Simulation summary

r2SCAN run on NiSi3As [P-3m1], (0001) surface, nonmagnetic calculation finished: E_surf = 0.05 J m⁻²
r2SCAN run on Pd2BaSi [Pnma], (011) surface finished: E_surf = 0.46 J m⁻²
r2SCAN run on Os2TaLu [Fm-3m], (111) surface finished: E_surf = 2.85 J m⁻²
r2SCAN+rVV10 run on NiBaTeO6 [P312], (0001) surface, nonmagnetic calculation finished: E_surf = 1.10 J m⁻²